Simulation summary

At the r²SCAN level, Cd3Zn3S2Se4 (P3m1) (+1.6% uniaxial strain along [1-100], other dimensions held) (remark: without LO-TO splitting) shows a highest phonon wavenumber at q = 0 (without LO–TO splitting) of 316 cm-1.
At the MACE-MPA-0 (machine-learned potential) level, Mg3GeO (Pm-3m) (remark: without LO-TO splitting) shows a highest phonon wavenumber at q = 0 (without LO–TO splitting) of 399 cm-1.
At the SevenNet-0+D3(BJ) (machine-learned potential) level, AgCaSeBr (R-3m) (lattice fixed to that of CaAgSeI) (remark: without LO-TO splitting) shows a highest phonon wavenumber at q = 0 (without LO–TO splitting) of 203 cm-1.
At the rVV10 level, ZrSe2Br2 (C2/m) (remark: without LO-TO splitting) shows a highest phonon wavenumber at q = 0 (without LO–TO splitting) of 295 cm-1.